A Cl atom (bonded to Hf; one of 2 alike) of intact adsorbed HfCl4 on (110) surface of molybdenum with a 2×1 superstructure of oxygen in threefold hollows at half-monolayer coverage (at a coverage of 0.89/nm²) was studied in r2SCAN+rVV10 (remark: at best metastable, as a reacted form is lower), where its bond length Cl-Hf equals 2.33 Å and its height above the adsorbate-free surface's top heavy atom equals 3.2 Å. A Cl atom (bonded to Hf; accepting an H bond from O) of intact adsorbed HfCp2Cl2 on amorphous Al2O3 with 7.2 OH per nm² (coverage 0.90 per nm²) was studied in r2SCAN+rVV10 (remark: one small patch, and a learned potential made the glass; the surface is metastable, as it has a lower form), where its bond length Cl-Hf equals 2.59 Å, its hydrogen-bond length from H to its acceptor (accepted from O) equals 2.16 Å and its height above the adsorbate-free surface's top heavy atom equals 1.6 Å.